| formula | symmetry | theory | R(450 nm) [%] | R(550 nm) [%] | R(633 nm) [%] | R(650 nm) [%] |
|---|---|---|---|---|---|---|
| Sc₄PS₃ | Pm-3m | r²SCAN | 19 | 15 | 38 | 49 |
| CuPt₂Fe | I4/mmm | r²SCAN | 64 | 65 | 63 | 63 |
| Ni₃CoFe₂ | Cmmm | r²SCAN | 61 | 64 | 62 | 62 |
| NiCoTa₄ | I422 | r²SCAN | 54 | 57 | 59 | 60 |
| ordered Ta₁.₅Nb₀.₅CAs | P3m1 | r²SCAN | 46 | 52 | 55 | 55 |
| CuYBC | P4/nmm | r²SCAN | 41 | 38 | 45 | 45 |
| Sr2BiZrO6 | P21/c | r²SCAN | 9 | 25 | 16 | 15 |
| Sr2AgAu6Ge | C2/m | r²SCAN | 61 | 63 | 66 | 66 |
| Ag₂CaGe₂ | I4/mmm | r²SCAN | 45 | 40 | 37 | 37 |
| NiHf₆Ge₂ | P-62m | r²SCAN | 51 | 48 | 56 | 56 |
| AuCuCaSr | Amm2 | r²SCAN | 49 | 57 | 50 | 51 |
| CaAu4Ga2Sn | R-3m | r²SCAN | 78 | 73 | 75 | 75 |
| Pd₆Gd₂Si | R-3m | r²SCAN | 51 | 55 | 53 | 53 |
| Cu₆ScY₅ | Immm | r²SCAN | 33 | 41 | 47 | 51 |
| Pb₂NaRb₃F₉ | P-3m1 | r²SCAN | 5 | 4 | 9 | 9 |
| GaInMg₅ | P4/mmm | r²SCAN | 76 | 72 | 78 | 77 |
| Al₂AuPd₈ | C2/m | r²SCAN | 55 | 60 | 64 | 64 |
| Ag₂PtMg₆ | P-3m1 | r²SCAN | 78 | 80 | 80 | 79 |
| Ru₃NbHf₂ | P4/mmm | r²SCAN | 51 | 52 | 51 | 50 |
| AgYCaGe | F-43m | r²SCAN | 57 | 44 | 43 | 45 |
| Zn₃Pt₁₂Ge | P4/mmm | r²SCAN | 60 | 66 | 66 | 64 |
| Mg14AgSn | P4/mmm | r²SCAN | 86 | 87 | 87 | 87 |
| Sr₂P | R-3m | r²SCAN+rVV10 | 29 | 25 | 18 | 18 |
| VRh2Cu | P4/mmm | r²SCAN | 68 | 70 | 69 | 69 |